compound & system & method & remark & log10 of the net rate per site in s⁻¹ at 150 °C, ignoring competing reactions & log10 of the net rate per site in s⁻¹ at 250 °C, ignoring competing reactions & log10 of the net rate per site in s⁻¹ at 350 °C, ignoring competing reactions \\
\hline
amorphous SiO2 with 4.1 OH per 100 Å² of surface & reaction O-H* + HfCl4 → O-HfCl3* + HCl at a full inhibitor layer of pivalic acid (bound by tBuCOOH + OH* → C5H9O2* + H2O; 2.8 per nm²), less one molecule per cell,, A = 1.45 nm², P = 10 Pa & transition-state theory on HSE06-D3(BJ)//r2SCAN+rVV10 & not checked against measurements; one patch of a glass that a learned potential made; the slab has a lower form; with estimated vibrations & 4.1 & 4.1 & 4.0 \\